HSE06 on r²SCAN geometries gives an O atom (bonded to 2 In, 1 Ga and 1 Zn; 2.46 Å from the defect) at an O vacancy (charge +2; the missing O was bonded to 2 In and 2 Zn; nearest metals In at 2.4 Å, Zn at 2.4 Å, In at 2.4 Å, Zn at 2.5 Å and Zn at 3.2 Å) in amorphous phase of InGaZnO4 (270 K/ps quench) (remark: such values missed their lab check; a learned potential made the glass; the sign means little, as η is near 1) an electric quadrupole coupling constant C_Q of the O-17 nucleus of 1.31 MHz. LAK on r²SCAN geometries predicts that an O atom (bonded to 1 In and 2 Ga; 3.23 Å from the defect) at an O vacancy holding one H (charge -1; as H on metal; the missing O was bonded to 1 In and 2 Ga; nearest metals Ga at 1.5 Å, Ga at 1.7 Å, In at 2.7 Å, Zn at 3.1 Å and In at 3.5 Å) in amorphous 1:3:2 indium-gallium-zinc oxide (remark: such values missed their lab check; a learned potential made the glass; metals trap two of the electrons, and in HSE06 such forms are almost never as stable as charge +1) has an electric quadrupole coupling constant C_Q of the O-17 nucleus of 5.66 MHz. r²SCAN with semicore states predicts that an O atom (bonded to 2 In and 1 Ga at 1.82 to 2.23 Å) in amorphous 2:1:1 indium-gallium-zinc oxide (melt-quench model no. 1, without defects) (remark: such values missed their lab check; a learned potential made the glass) has an electric quadrupole coupling constant C_Q of the O-17 nucleus of 4.42 MHz. LAK on r²SCAN geometries predicts that an O atom (bonded to 1 In and 3 Zn at 1.91 to 2.20 Å) in amorphous In-Ga-Zn oxide (In:Ga:Zn = 2:1:3) (defect-free, quenched sample 2) (remark: such values missed their lab check; a learned potential made the glass) has an electric quadrupole coupling constant C_Q of the O-17 nucleus of 3.09 MHz. HSE06 on r²SCAN geometries predicts that an O atom (bonded to 2 Ga and 2 Zn; 3.36 Å from the defect) at interstitial H (charge -1; as a hydroxyl; nearest metals Ga at 2.3 Å, Zn at 2.8 Å, Ga at 3.0 Å, Ga at 3.1 Å and Ga at 3.1 Å) in a-GaZnO (Ga:Zn = 5:1) (remark: such values missed their lab check; a learned potential made the glass; metals trap two of the electrons, and in HSE06 such forms are almost never as stable as charge +1) has an electric quadrupole coupling constant C_Q of the O-17 nucleus of 2.56 MHz. DFT (r2SCAN) gives an O atom (bonded to 1 In and 2 Ga; 3.50 Å from the defect) at an O vacancy (charge +2; the missing O was bonded to 1 In and 2 Ga; nearest metals Ga at 2.0 Å, In at 2.4 Å, Ga at 2.6 Å, Zn at 2.6 Å and In at 3.2 Å) in amorphous In-Ga-Zn oxide (In:Ga:Zn = 1:2:1) (remark: such values missed their lab check; a learned potential made the glass; includes a lasting rearrangement of the glass) an electric quadrupole coupling constant C_Q of the O-17 nucleus of 3.85 MHz and an electric-field-gradient (EFG) asymmetry η of 0.09. LAK on r²SCAN geometries gives an O atom (bonded to 3 Ga; 2.44 Å from the defect) at an O vacancy holding one H (charge +1; as H on metal; the missing O was bonded to 3 Ga; nearest metals Ga at 2.0 Å, Ga at 2.2 Å, Ga at 2.7 Å, Ga at 3.0 Å and Ga at 3.3 Å) in a-InGaO (In:Ga = 1:5) (remark: such values missed their lab check; a learned potential made the glass; includes a lasting rearrangement of the glass) an electric quadrupole coupling constant C_Q of the O-17 nucleus of 5.12 MHz. DFT (r2SCAN) predicts that an O atom (bonded to 1 In and 3 Zn; 2.92 Å from the defect) at an O vacancy (charge 0; the missing O was bonded to 4 Zn; nearest metals Zn at 1.5 Å, Zn at 1.8 Å, Zn at 1.9 Å, Zn at 3.2 Å and Zn at 3.3 Å) in amorphous 1:1:4 indium-gallium-zinc oxide (remark: such values missed their lab check; a learned potential made the glass) has an electric quadrupole coupling constant C_Q of the O-17 nucleus of 4.22 MHz and an electric-field-gradient (EFG) asymmetry η of 0.15. HSE06 on r²SCAN geometries gives an O atom (neighbours Zn at 1.91 Å (which has 4 O), In at 2.04 Å (5 O), In at 2.10 Å (5 O); 3.45 Å from the defect) at an O vacancy holding one H (charge -1; as H on metal; the missing O was bonded to 2 In and 1 Ga; nearest metals Ga at 2.0 Å, In at 2.7 Å, In at 3.0 Å, In at 3.1 Å and In at 3.4 Å) in amorphous In-Ga-Zn oxide (In:Ga:Zn = 10:1:1) (remark: such values missed their lab check; a learned potential made the glass; it may ionize in a larger cell; metals trap two of the electrons, and in HSE06 such forms are almost never as stable as charge +1; includes a lasting rearrangement of the glass) an electric quadrupole coupling constant C_Q of the O-17 nucleus of 5.59 MHz and an electric-field-gradient (EFG) asymmetry η of 0.45. DFT (r2SCAN) gives an O atom (bonded to 1 In and 2 Ga; to 2 In and 2 Ga without the defect; 3.82 Å from the defect) at an O vacancy holding two H (charge +2; as one H on metal and a hydroxyl; the missing O was bonded to 4 In; nearest metals In at 2.1 Å, In at 2.2 Å, In at 2.3 Å, In at 2.6 Å and In at 3.6 Å) in amorphous In-Ga oxide (In:Ga = 2:1) (remark: such values missed their lab check; a learned potential made the glass) an electric quadrupole coupling constant C_Q of the O-17 nucleus of 4.83 MHz and an electric-field-gradient (EFG) asymmetry η of 0.36. r²SCAN with semicore states predicts that an O atom (bonded to 3 In and 1 Zn at 2.04 to 2.20 Å) in amorphous In-Ga-Zn oxide (In:Ga:Zn = 4:2:3) (defect-free, quenched sample 1) (remark: such values missed their lab check; a learned potential made the glass; the sign means little, as η is near 1) has an electric quadrupole coupling constant C_Q of the O-17 nucleus of 2.28 MHz. HSE06 on r²SCAN geometries gives an O atom (bonded to 1 In, 1 Ga and 2 Zn; 2.93 Å from the defect) at an O vacancy holding one H (charge +1; as H on metal; the missing O was bonded to 1 In, 2 Ga and 1 Zn; nearest metals Ga at 1.8 Å, Zn at 1.9 Å, In at 2.6 Å, Ga at 2.9 Å and Ga at 3.3 Å) in amorphous 1:3:6 indium-gallium-zinc oxide (remark: such values missed their lab check; a learned potential made the glass; includes a lasting rearrangement of the glass) an electric quadrupole coupling constant C_Q of the O-17 nucleus of 2.29 MHz. HSE06 on r²SCAN geometries gives an O atom (bonded to 1 In, 1 Ga and 2 Zn; 2.99 Å from the defect) at interstitial H (charge +1; as a hydroxyl; nearest metals Zn at 2.3 Å, Ga at 2.4 Å, Zn at 2.7 Å, In at 2.8 Å and Ga at 2.9 Å) in amorphous 3:1:2 indium-gallium-zinc oxide (remark: such values missed their lab check; a learned potential made the glass) an electric quadrupole coupling constant C_Q of the O-17 nucleus of -2.22 MHz. LAK on r²SCAN geometries predicts that an O atom (bonded to 4 Zn; to 5 Zn without the defect; 3.04 Å from the defect) at an O vacancy holding one H (charge -1; as H on metal; the missing O was bonded to 4 Zn; nearest metals Zn at 1.8 Å, Zn at 1.9 Å, Zn at 2.2 Å, Zn at 2.8 Å and Zn at 3.4 Å) in a-InZnO (In:Zn = 1:5) (remark: such values missed their lab check; a learned potential made the glass; it may ionize in a larger cell; metals trap two of the electrons, and in HSE06 such forms are almost never as stable as charge +1; the sign means little, as η is near 1) has an electric quadrupole coupling constant C_Q of the O-17 nucleus of -3.01 MHz. DFT (r2SCAN) predicts that an O atom (bonded to 3 In and 1 Zn at 1.91 to 2.20 Å) in a-InZnO (In:Zn = 1:1) (melt-quench model no. 3, without defects) (remark: such values missed their lab check; a learned potential made the glass) has an electric quadrupole coupling constant C_Q of the O-17 nucleus of -1.45 MHz and an electric-field-gradient (EFG) asymmetry η of 0.75. LAK on r²SCAN geometries gives an O atom (bonded to 4 In and 1 Ga; to 3 In and 1 Ga without the defect; 2.93 Å from the defect) at interstitial H (charge -1; as H on metal; nearest metals In at 1.8 Å, Ga at 1.8 Å, In at 3.1 Å, Ga at 3.1 Å and In at 3.4 Å) in amorphous 3:1:1 indium-gallium-zinc oxide (remark: such values missed their lab check; a learned potential made the glass; usually not the lowest form at this charge) an electric quadrupole coupling constant C_Q of the O-17 nucleus of 0.76 MHz. LAK on r²SCAN geometries gives an O atom (bonded to 1 In, 1 Ga and 1 Zn at 1.82 to 2.17 Å) in amorphous 2:2:1 indium-gallium-zinc oxide (melt-quench model no. 6, without defects) (remark: such values missed their lab check; a learned potential made the glass) an electric quadrupole coupling constant C_Q of the O-17 nucleus of 4.15 MHz. DFT (r2SCAN) predicts that an O atom (bonded to 2 In and 2 Zn; 3.27 Å from the defect) at an O vacancy (charge 0; the missing O was bonded to 2 In and 2 Zn; nearest metals In at 1.5 Å, Zn at 1.9 Å, In at 2.6 Å, Zn at 3.0 Å and Zn at 3.0 Å) in a-InZnO (In:Zn = 1:2) (remark: such values missed their lab check; a learned potential made the glass) has an electric quadrupole coupling constant C_Q of the O-17 nucleus of -3.16 MHz and an electric-field-gradient (EFG) asymmetry η of 0.77. DFT (r2SCAN) gives an O atom (bonded to 4 In; to 3 In without the defect; 2.52 Å from the defect) at interstitial H (charge -1; as H on metal; nearest metals In at 1.9 Å, In at 1.9 Å, In at 2.1 Å, In at 3.0 Å and In at 3.2 Å) in a-InZnO (In:Zn = 5:1) (remark: such values missed their lab check; a learned potential made the glass; usually not the lowest form at this charge) an electric quadrupole coupling constant C_Q of the O-17 nucleus of 2.79 MHz and an electric-field-gradient (EFG) asymmetry η of 0.52. DFT (r2SCAN) predicts that an O atom (bonded to 3 Ga; 3.44 Å from the defect) at interstitial H (charge -1; as a hydroxyl; nearest metals Zn at 2.5 Å, Ga at 2.5 Å, Ga at 2.6 Å, Ga at 2.8 Å and Ga at 3.2 Å) in amorphous 2:3:1 indium-gallium-zinc oxide (remark: such values missed their lab check; a learned potential made the glass; metals trap two of the electrons, and in HSE06 such forms are almost never as stable as charge +1) has an electric quadrupole coupling constant C_Q of the O-17 nucleus of 6.28 MHz and an electric-field-gradient (EFG) asymmetry η of 0.13. DFT (r2SCAN) predicts that an O atom (neighbours Ga at 1.87 Å (which has 5 O), Ga at 1.88 Å (4 O), Ga at 1.94 Å (5 O); 2.79 Å from the defect) at an O vacancy holding one H (charge +1; as H on metal; the missing O was bonded to 3 Ga; nearest metals Ga at 1.8 Å, Ga at 2.0 Å, Ga at 2.3 Å, Ga at 3.1 Å and Ga at 3.2 Å) in amorphous Ga2O3 (remark: such values missed their lab check; a learned potential made the glass) has an electric quadrupole coupling constant C_Q of the O-17 nucleus of 5.80 MHz and an electric-field-gradient (EFG) asymmetry η of 0.44. DFT (r2SCAN) predicts that an O atom (bonded to 3 Zn; 2.55 Å from the defect) at an O vacancy (charge 0; the missing O was bonded to 1 Ga and 3 Zn; nearest metals Zn at 1.5 Å, Ga at 1.7 Å, Zn at 2.0 Å, Zn at 3.1 Å and Zn at 3.2 Å) in amorphous Ga-Zn oxide (Ga:Zn = 1:2) (remark: such values missed their lab check; a learned potential made the glass) has an electric quadrupole coupling constant C_Q of the O-17 nucleus of 5.12 MHz and an electric-field-gradient (EFG) asymmetry η of 0.42. HSE06 on r²SCAN geometries predicts that an O atom (bonded to 1 In and 2 Ga; 2.65 Å from the defect) at an O vacancy holding two H (charge 0; as two H on metals; the missing O was bonded to 1 In and 2 Ga; nearest metals Ga at 1.9 Å, In at 2.4 Å, In at 3.1 Å, Ga at 3.3 Å and Ga at 3.4 Å) in a-InGaO (In:Ga = 1:2) (remark: such values missed their lab check; a learned potential made the glass; includes a lasting rearrangement of the glass) has an electric quadrupole coupling constant C_Q of the O-17 nucleus of 5.18 MHz. LAK on r²SCAN geometries predicts that an O atom (bonded to 1 In and 2 Ga; to 2 Ga without the defect; 3.72 Å from the defect) at an O vacancy (charge +2; the missing O was bonded to 2 In, 1 Ga and 1 Zn; nearest metals Zn at 2.5 Å, In at 2.8 Å, Ga at 2.8 Å, In at 3.3 Å and In at 3.5 Å) in amorphous 3:2:1 indium-gallium-zinc oxide (remark: such values missed their lab check; a learned potential made the glass; includes a lasting rearrangement of the glass) has an electric quadrupole coupling constant C_Q of the O-17 nucleus of 6.32 MHz.